Formula, System, Method, Remark, Result
Pca2_1 HfO2 (001) slab in vacuum (6 cation layers), "polar axis c, 1×2 cell, with 2 × (OH⁻ added on the positive face and H⁺ added on the negative face) per 52 Å² cell", one-shot HSE06 on r2SCAN+rVV10 orbitals and geometries, not checked against measurements; sensitive to the arrangement of H; the k-mesh can miss a band edge, ionisation energy (polarization's positive face) 7.66 eV; ionisation energy (polarization's negative face) 6.58 eV; electron affinity (polarization's positive face) 2.40 eV; electron affinity (polarization's negative face) 1.32 eV; calculated band gap (counting any surface states) 5.26 eV
freestanding (010)-oriented monoclinic ZrO2 (P21/c) thin film with a thickness of 6 cation layers, with 1 × (3 O replaced by 2 N) on each face per 27 Å² cell, one-shot HSE06 on r2SCAN+rVV10 orbitals and geometries, not checked against measurements; the k-mesh can miss a band edge, ionisation energy (mean of both faces) 7.75 eV; electron affinity (mean of both faces) 3.94 eV; calculated band gap (counting any surface states) 3.80 eV
a free-standing (011) film of 8 cation layers cut from polar orthorhombic (Pca21) Hf0.5Zr0.5O2, "polar axis c, Hf and Zr in alternate planes, bare, faces named by its polarization as cut", HSE06 on r2SCAN+rVV10 geometries, "not checked against measurements; the film left that phase as it relaxed, and what it became depends on the search; the k-mesh can miss a band edge", ionisation energy (polarization's positive face) 6.87 eV; ionisation energy (polarization's negative face) 6.87 eV; electron affinity (polarization's positive face) 1.62 eV; electron affinity (polarization's negative face) 1.61 eV; calculated band gap (counting any surface states) 5.25 eV